First-principles data

| Crystal | Space group | Method | Remark | E_mix (ref. Au₃Mg₄ and Au₃Cu₄, both I4/mmm) [meV per atom] |
|---|---|---|---|---|
| Au₆MgCu₇ | Amm2 | r2SCAN | doubtful: the cell and its end members may not have kept one structure | 4.700 |